[HISS] CaRu2Zn2B in No. 123: average DOS within approximately ±0.4 eV of the Fermi level = 0.413 states/eV per atom
[HSE06] Sc2GeSe in No. 166, neutral interstitial boron atom (B_i), 28-atom supercell: average DOS within approximately ±0.4 eV of the Fermi level = 0.170 states/eV per atom
[PBEsol] Ca5In in No. 123, lead-for-indium substitution (PbIn), substitution level 1/4: average DOS within approximately ±0.4 eV of the Fermi level = 0.972 states/eV per atom
[HSE06] Ni5InTe in No. 123, neutral vacancy on the tellurium sublattice (VTe), 28-atom supercell: average DOS within approximately ±0.4 eV of the Fermi level = 0.455 states/eV per atom
[r2SCAN] Mg5Ag6Al in No. 12, gallium-for-magnesium substitution (GaMg) (site 3 of 3), substitution level 1/10: average DOS within approximately ±0.4 eV of the Fermi level = 0.253 states/eV per atom
[r2SCAN+SOC] TaWMo2N4 in No. 5, neutral vacancy on the molybdenum sublattice (VMo) (site 2 of 2), 24-atom supercell: average DOS within approximately ±0.4 eV of the Fermi level = 0.300 states/eV per atom
[r2SCAN+rVV10] CV2 in No. 164, phosphorus-for-carbon substitution (P_C), substitution level 1/9: average DOS within approximately ±0.4 eV of the Fermi level = 0.566 states/eV per atom
[TM] MoPd2Au2 in No. 164, neutral vacancy on the molybdenum sublattice (VMo), 35-atom supercell: average DOS within approximately ±0.4 eV of the Fermi level = 0.592 states/eV per atom